[r2SCAN+U] CrK2RbF8 (P2/m): mean Bader basin volume V_Bader of Rb = 28.4 Å^3, mean Bader basin volume V_Bader of K = 17.6 Å^3, mean Bader basin volume V_Bader of Cr = 6.3 Å^3, mean Bader basin volume V_Bader of F = 15.5 Å^3